compound & system & functional & remark & initial-state In 1s core-level shift (CLS) from the mean In binding energy in the defect-free film [eV] & initial-state ΔBE(In 1s) vs. the same atom without the defect [eV] \\
\hline
amorphous indium-gallium oxide (2:1 In:Ga) & In atom (bonded to 6 O; 2.73 Å from the defect) at interstitial H (charge +1; as a hydroxyl; nearest metals In at 2.6 Å, Ga at 2.6 Å, In at 2.7 Å, In at 2.8 Å and In at 3.5 Å) & r2SCAN meta-GGA & not checked against measurements; a learned potential made the glass; without the cell's charged background, about 0.2 eV higher per unit of positive charge; with the core hole its sign may differ & 0.07 & 0.23 \\
amorphous In-Zn oxide (In:Zn = 5:1) & In atom (bonded to 5 O; 3.94 Å from the defect) at an O vacancy (charge +2; the missing O was bonded to 4 In; nearest metals In at 2.1 Å, In at 2.4 Å, In at 2.6 Å, In at 3.1 Å and In at 3.1 Å) & r2SCAN meta-GGA & not checked against measurements; a learned potential made the glass; without the cell's charged background, about 0.2 eV higher per unit of positive charge; with the core hole its sign may differ & 0.27 & 0.26 \\
In$_{2}$O$_{3}$ (amorphous) & In atom (bonded to 6 O; 3.93 Å from the defect) at interstitial H (charge -1; as a hydroxyl; nearest metals In at 2.7 Å, In at 2.8 Å, In at 2.9 Å, In at 3.2 Å and In at 3.7 Å) & r2SCAN meta-GGA & not checked against measurements; a learned potential made the glass; metals trap two of the electrons, and in HSE06 such forms are almost never as stable as charge +1; without the cell's charged background, about 0.2 eV higher per unit of positive charge; with the core hole its sign may differ & -0.40 & 0.00 \\
amorphous indium-zinc oxide (2:1 In:Zn) & In atom (bonded to 5 O; to 6 O without the defect; 2.63 Å from the defect) at an O vacancy holding two H (charge 0; as two H on metals; the missing O was bonded to 4 In; nearest metals In at 1.9 Å, In at 2.1 Å, In at 2.4 Å, In at 2.6 Å and In at 3.4 Å) & r2SCAN meta-GGA & not checked against measurements; a learned potential made the glass; with the core hole its sign may differ & -0.37 & 0.07 \\